DFT results

With GGA-PBEsol, we obtain for rhombohedral MgLa2GeO6 in R-3 (at 5 GPa) a lowest ω_opt(Γ) (< 0 if imaginary) of 27.59 cm-1.
Calculations on orthorhombic CO2 in Pnma (at 1 GPa) with PET-OMAD-S+D3(BJ) (machine-learned potential) yield a lowest ω_opt(Γ) (< 0 if imaginary) of 41.11 cm-1.
Calculations on tetragonal CaAgCuSi2 in I-4m2 with r²SCAN yield a lowest ω_opt(Γ) (< 0 if imaginary) of 105.0 cm-1.
With GGA-PBEsol, we obtain for hexagonal VCoSi in P63mc a lowest ω_opt(Γ) (< 0 if imaginary) of 169.8 cm-1.
Calculations on tetragonal Li2Cu in I4/mmm with r²SCAN yield a lowest ω_opt(Γ) (< 0 if imaginary) of 216.0 cm-1, a 300 K lattice-scattering resistivity in the basal plane of 7.959 μΩ-cm, a c-axis resistivity due to electron-phonon scattering at 300 K of 15.41 μΩ-cm, an electron-phonon coupling constant λ of 0.481 and a mean free path le of conduction electrons at 300 K of 9.709 nm.
With MACE-MPA-0 (machine-learned potential), we obtain for orthorhombic MoCo2 in Cmcm (at 20 GPa) a lowest ω_opt(Γ) (< 0 if imaginary) of 112.4 cm-1.
With HSE, we obtain for rhombohedral Sr2AsI in R-3m (+3% uniaxial strain along [1-100], other dimensions held) a lowest ω_opt(Γ) (< 0 if imaginary) of 44.50 cm-1.
With vdW-DF2, we obtain for cubic HgNi in Pm-3m (-2.25% biaxial strain in the (001) plane, other dimensions held) a lowest ω_opt(Γ) (< 0 if imaginary) of 142.8 cm-1.
Calculations on tetragonal YCr2GeSi in I4mm with PET-OMat-S (machine-learned potential) (remark: not the ground state) yield a lowest ω_opt(Γ) (< 0 if imaginary) of -71.00 cm-1.
Calculations on rhombohedral CaIrGe2 in R-3m (on the lattice of SrIrGe2) with MACE-MPA-0 (machine-learned potential) yield a lowest ω_opt(Γ) (< 0 if imaginary) of 38.24 cm-1.
With PET-OMat-S (machine-learned potential), we obtain for Ca2BiBr in R-3m a lowest ω_opt(Γ) (< 0 if imaginary) of 23.55 cm-1.
Calculations on rhombohedral BaTa2As2O11 in R-3m (+2.4% biaxial strain in the (11-20) plane) with GGA-PBEsol yield a lowest ω_opt(Γ) (< 0 if imaginary) of -75.93 cm-1, an average ε∞ of 3.896 and a n_avg (long-wavelength limit, mean over directions) of 1.974.